DFT results

(112̄0)-oriented rhombohedral iridium trifluoride surface (No. 167), 12.4 Å thin film
functional: hybrid DFT (HSE06)
IP: 7.79 eV

KSrBr3 (Cmcm), (110) surface, 12.6 Å film
functional: DFT (r2SCAN)
IP: 6.67 eV

(010)-oriented monoclinic Ba₂SbSnP surface (No. 11), 9.2 Å thin film
functional: DFT (r2SCAN)
IP: 3.61 eV

InGaTe₂, Ni_In defect in a sheet, sublattice concentration 1/9
functional: hybrid DFT (HSE06)
remark: doubtful
IP: 5.41 eV